crystal & case & method & remark & result \\
\hline
PF/NiSi₂(111) (Si-terminated) & - & RPBE//rev-vdW-DF2 & the same calculation in rev-vdW-DF2 missed its lab check & formation energy relative to HF(g), PH₃(g) and H₂(g) -0.07 eV \\
(N₂)_i in amorphous In–Ga–Zn–O (In:Ga:Zn = 4:1:1) & at the edge of a void, where it stays intact as N₂ at net charge 0, one N attached to In at 2.41 Å and the other with no metal neighbor, electron chemical potential at the CBM, N₂ gas reservoir & DFT (r2SCAN) & a learned potential made the glass; not checked against measurements; without dispersion; one site in one model & charged-state formation energy (q = 0) 0.75 eV \\
adsorbed BBr₂ on W(110) & - & rev-vdW-DF2 & this method missed its lab check; some starts fell apart, so it may be short-lived & formation energy relative to HBr(g), BH₃(g) and H₂(g) -3.52 eV \\
single F-for-O substitution in an amorphous oxide with cation composition In:Ga:Zn = 1:3:6 & O site, host distances d(O–Ga) = 1.87, 1.92 Å, d(O–Zn) = 2.02 Å, d(O–In) = 2.42 Å, E_F = E_CBM, μ = ½E(F₂) and ½E(O₂) & DD-PBE0 & a learned potential made the glass; not checked against measurements; one site in one model; may include the glass's own relaxation & charged-state formation energy (q = +1) 0.23 eV \\
F interstitial in amorphous Ga-Zn-O (Ga:Zn = 5:1) & fluoride bridging three Ga atoms when the charge is -1, Ga–F bonds 1.95 Å, 2.08 Å and 2.28 Å long, E_F at the conduction band bottom, F chemical potential taken from ½F₂ & DD-PBE0 & a learned potential made the glass; not checked against measurements; one site in one model & charged-state formation energy (q = -1) -4.21 eV \\
chlorine interstitial defect in amorphous In-Ga-Zn oxide of metal composition In:Ga:Zn = 2:3:1 & at a site where it rests at charge -1 as a chloride ion, with Cl bonded to In at 2.45 Å, Ga at 2.68 Å, In at 2.89 Å, Fermi level at the conduction band minimum, against ½Cl2 & hybrid DFT (HSE06) & a learned potential made the glass; not checked against measurements; one site in one model; includes a lasting rearrangement of the glass & charged-state formation energy (q = -1) -0.18 eV \\
adsorbed CNH₂ on Ru(10-11) & - & RPBE//rev-vdW-DF2 & the same calculation in rev-vdW-DF2 missed its lab check & formation energy relative to CH₄(g), NH₃(g) and H₂(g) 1.09 eV \\
SiH₂N(CH₃)₂/Ti₅Si₃(0001) with mixed Si/Ti termination & - & r²SCAN+rVV10//rev-vdW-DF2 & the same calculation in rev-vdW-DF2 missed its lab check; run without spin, with rev-vdW-DF2's change with spin added; the program warned about an electronic state & formation energy (gas-phase reference states: CH₄, NH₃, SiH₄, H₂) -1.19 eV \\
interstitial hydrogen near the interface between amorphous Al₂O₃ and the underlying amorphous InGaZnO₄ & site in a-InGaZnO₄ at 1.7 Å from interface no. 2, bound to 1 O in the +1 state and to 1 In in the -1 state, Fermi energy at the a-InGaZnO₄ valence band edge, vs. H₂ molecules & DFT (r2SCAN) & one site in one model; not checked against measurements & ΔH_f (q = +1) -2.04 eV; ΔH_f (q = -1) 2.73 eV \\
adsorbed CHC(O)CCO on Ir(211) & - & r²SCAN+rVV10//rev-vdW-DF2 & the same calculation in rev-vdW-DF2 missed its lab check & formation energy relative to CH₄(g), H₂O(g) and H₂(g) 5.61 eV \\
substitutional N on the O site in amorphous Ga-Zn-O (Ga:Zn = 2:1) & at an O site with original Ga–O bond lengths of 1.87, 1.90 and 1.94 Å, E_F at the CBM, referenced to ½N₂ and ½O₂ & HSE06 (relaxed in HSE06) & a learned potential made the glass; not checked against measurements, and a related check on crystals missed; one site in one model & charged-state formation energy (q = +1) 6.38 eV; charged-state formation energy (q = 0) 4.34 eV; charged-state formation energy (q = -1) 2.78 eV \\
CH₂C(CH)CH₂ on the Al-terminated (001) surface of θ-phase CuAl₂ & - & rev-vdW-DF2 & this method missed its lab check; the surface itself rearranges & formation energy referenced to gas-phase CH₄ and H₂ 3.32 eV \\
CH₂C(CH₂)N/NiSi(111) with mixed Ni/Si termination & - & rev-vdW-DF2 & this method missed its lab check; the surface itself rearranges & formation energy relative to CH₄(g), NH₃(g) and H₂(g) 2.02 eV \\
adsorbed BF on Rh(211) & - & optB88-vdW//rev-vdW-DF2 & the same calculation in rev-vdW-DF2 missed its lab check & formation energy relative to BH₃(g), HF(g) and H₂(g) -3.25 eV \\
substitutional chlorine impurity (Cl_O) in amorphous In₂O₃ & n-type limit (E_F at the CBM), ½Cl₂ and ½O₂ reservoirs, O site with pre-defect bonds to In of 2.05, 2.11, 2.20 and 2.23 Å & hybrid DFT (HSE06) & a learned potential made the glass; not checked against measurements; one site in one model; the ion has left its site, so it's more like an interstitial near a neutral vacancy & charged-state formation energy (q = -1) 4.00 eV \\
substitutional F on the O site in amorphous In-Ga-O (In:Ga = 1:2) & O site originally coordinated by two Ga (1.81, 1.86 Å) and one In (2.06 Å), Fermi level at the CBM, referenced to ½F₂ and ½O₂ & DD-PBE0 & a learned potential made the glass; not checked against measurements; one site in one model & charged-state formation energy (q = +1) 0.25 eV \\